DFT results

aqueous reaction in which the HO2⁻ anion oxidizes the germanium–silicon bond of the SiGe model cluster Ge(SiH3)(OH)2-SiH3, 2 additional explicit water molecules, 1 M etchant, stepwise oxidation by ωB97M-V/C-PCM//B3LYP-D4 (remark: this method missed its lab check) → Gibbs energy of the reactant complex relative to the separated reactants (25 °C) 14.6 kJ/mol, Gibbs energy of the first transition state relative to the separated reactants (Ge-O forms, 25 °C) 17.5 kJ/mol, Gibbs energy of the first intermediate relative to the separated reactants (adduct, 25 °C) 5.1 kJ/mol, Gibbs energy of the second transition state relative to the separated reactants (Si-O forms and Ge-O breaks, 25 °C) 23.2 kJ/mol, Gibbs energy of the second intermediate relative to the separated reactants (with the bond whole, 25 °C) -12.3 kJ/mol, Gibbs energy of the third transition state relative to the separated reactants (Ge-Si breaks, 25 °C) 6.8 kJ/mol
aqueous cleavage of the Si-O bond of Si(OH)-O at a corner of the cube Si8O12, whose other corners bear H (a cluster model of SiO2) by HF with H3O⁺, 3 extra explicit H2O, [preassociated etchant] = 1 M, associative mechanism by LC-ωPBE-D3(BJ)/SMD//B3LYP-D4 (remark: this method missed its lab check) → Gibbs energy of the reactant complex relative to the separated reactants (25 °C) 25.7 kJ/mol, Gibbs energy of the first transition state relative to the separated reactants (Si-F forms and H transfer, 25 °C) 86.5 kJ/mol, Gibbs energy of the first intermediate relative to the separated reactants (adduct, 25 °C) 27.8 kJ/mol, Gibbs energy of the second intermediate relative to the separated reactants (adduct, 25 °C) 48.7 kJ/mol, Gibbs energy of the third transition state relative to the separated reactants (Si-O breaks and H transfer, 25 °C) 64.5 kJ/mol, Gibbs energy of the product complex relative to the separated reactants (25 °C) 15.8 kJ/mol
aqueous-phase reaction of HF with SiH2(OH)-SiH2SiH3 (Si cluster model) that breaks the Si-Si bond, 3 additional explicit H₂O, etchant at 1 mol L⁻¹, associative reaction path by r2SCAN-D4/SMD//B3LYP-D4 (remark: this method missed its lab check) → Gibbs energy of the reactant complex relative to the separated reactants (25 °C) 18.5 kJ/mol, Gibbs energy of the first transition state relative to the separated reactants (Si-F forms and H transfer, 25 °C) 53.0 kJ/mol, Gibbs energy of the first intermediate relative to the separated reactants (adduct, 25 °C) 43.0 kJ/mol, Gibbs energy of the second transition state relative to the separated reactants (Si-Si breaks, 25 °C) 72.2 kJ/mol, Gibbs energy of the second intermediate relative to the separated reactants (with the bond broken and a new group on the center, 25 °C) 55.4 kJ/mol, Gibbs energy of the product complex relative to the separated reactants (25 °C) -88.7 kJ/mol
the aqueous oxidation of the Ge-H bond of Ge(SiH3)2(OH)-H (a cluster model of SiGe) by H2O2, 3 further explicit waters, etchant at 1 mol/L, one-step oxidation by r2SCAN-D4/SMD//B3LYP-D4 (remark: this method missed its lab check) → Gibbs energy of the reactant complex relative to the separated reactants (25 °C) 15.1 kJ/mol, Gibbs energy of the transition state relative to the separated reactants (Ge-O forms, H-O forms, Ge-H breaks, O-O breaks and 3 H transfers, 25 °C) 77.3 kJ/mol, Gibbs energy of the product complex relative to the separated reactants (25 °C) -365.4 kJ/mol
aqueous oxidation of the Si-Si bond of SiF-Si under the dimer of a nine-atom cage cut from Si(100) and capped with H (a cluster model of silicon) by H2O2, 3 additional explicit water molecules, 1 M etchant, stepwise oxidation by PBE0-D3(BJ)/SMD//B3LYP-D4 (remark: this method missed its lab check) → Gibbs energy of the reactant complex relative to the separated reactants (25 °C) 31.2 kJ/mol, Gibbs energy of the first transition state relative to the separated reactants (Si-O forms and H transfer, 25 °C) 70.3 kJ/mol, Gibbs energy of the intermediate relative to the separated reactants (adduct, 25 °C) 63.0 kJ/mol, Gibbs energy of the second transition state relative to the separated reactants (Si-O forms, Si-Si breaks, O-O breaks and 2 H transfers, 25 °C) 69.6 kJ/mol, Gibbs energy of the product complex relative to the separated reactants (25 °C) -465.3 kJ/mol
aqueous cleavage of the Si-O bond of SiF2-O in the ring SiF2O(SiH2O)3 (a cluster model of SiO2) by OH⁻, 3 additional explicit H₂O, etchant at 1 mol L⁻¹, associative reaction path by PBE0-D3(BJ)/SMD//B3LYP-D4 (remark: this method missed its lab check) → Gibbs energy of the reactant complex relative to the separated reactants (25 °C) 34.6 kJ/mol, Gibbs energy of the first transition state relative to the separated reactants (Si-O forms and H transfer, 25 °C) 43.7 kJ/mol, Gibbs energy of the intermediate relative to the separated reactants (adduct, 25 °C) -48.6 kJ/mol, Gibbs energy of the second transition state relative to the separated reactants (Si-O breaks, 25 °C) 8.2 kJ/mol, Gibbs energy of the product complex relative to the separated reactants (25 °C) -41.5 kJ/mol
Ge–H cleavage of GeH(GeH3)2-H by HF2⁻ (germanium cluster model, aqueous), 4 additional explicit water molecules, 1 M etchant, direct pathway without adduct formation by ωB97M-V/SMD//B3LYP-D4 (remark: this method missed its lab check) → Gibbs energy of the reactant complex relative to the separated reactants (25 °C) 25.9 kJ/mol, Gibbs energy of the transition state relative to the separated reactants (Ge-F forms, Ge-H breaks and H transfer, 25 °C) 133.0 kJ/mol, Gibbs energy of the product complex relative to the separated reactants (25 °C) 17.1 kJ/mol
oxidative attack of HO2⁻ on the Si–Si bond of the Si(SiH3)2(OH)–SiH3 cluster model of Si in water, 1 further explicit water, etchant at 1 mol/L, multistep oxidation by LC-ωPBE-D3(BJ)/SMD//B3LYP-D4 (remark: this method missed its lab check; with so few waters the separated reactants lie too high, so the etchant seems too reactive) → Gibbs energy of the reactant complex relative to the separated reactants (25 °C) -7.8 kJ/mol, Gibbs energy of the first transition state relative to the separated reactants (Si-O forms, 25 °C) 20.9 kJ/mol, Gibbs energy of the intermediate relative to the separated reactants (adduct, 25 °C) 1.4 kJ/mol, Gibbs energy of the product complex relative to the separated reactants (25 °C) -525.2 kJ/mol